Simulation summary

According to phonons at Γ and the response to a field (r2SCAN), ordered InSb0.5P0.5 [I-42d] has a static dielectric constant εs (AMSET input) of 15.5 and an effective polar optical phonon energy of 32 meV.
At the phonons at Γ and the response to a field (r2SCAN+rVV10) level, Zn3TeSe2 [Cc] shows a static dielectric constant εs (AMSET input) of 9.8 and an effective polar optical phonon energy of 29 meV.
According to phonons at Γ and the response to a field (r2SCAN), BaGe2O5 [Cmce] has a static dielectric constant εs (AMSET input) of 13.5 and an effective polar optical phonon energy of 52 meV.
At the phonons at Γ and the response to a field (r2SCAN+rVV10) level, BiScTeO6 [P-31c] shows a static dielectric constant εs (AMSET input) of 25.9 and an effective polar optical phonon energy of 49 meV.
At the phonons at Γ and the response to a field (r2SCAN) level, the mercury cadmium sulfide HgCd2S3 [Cc] (temperature: 300, bands: hse06, carriers: electrons, doping: 18) shows a static dielectric constant εs (AMSET input) of 12.5 and an effective polar optical phonon energy of 26 meV.
According to phonons at Γ and the response to a field (r2SCAN), the strontium copper zirconium sulfide Sr2Cu2ZrS5 [C2/m] has a static dielectric constant εs (AMSET input) of 25.5 and an effective polar optical phonon energy of 27 meV.
At the phonons at Γ and the response to a field (r2SCAN+rVV10) level, the rubidium potassium silver phosphide RbK2Ag3P2 [R-3m] shows a static dielectric constant εs (AMSET input) of 10.8 and an effective polar optical phonon energy of 17 meV.
At the phonons at Γ and the response to a field (r2SCAN+rVV10) level, defect chalcopyrite ZnIn2Te4 shows a static dielectric constant εs (AMSET input) of 11.6 and an effective polar optical phonon energy of 20 meV.